First-principles data

We ran r²SCAN on H3RbSi in No. 11 and found that its electron band mass is 0.70 m_0.
When MgZnHg2S4 in I-42m is calculated with TASK, the electron band mass is 0.21 m_0.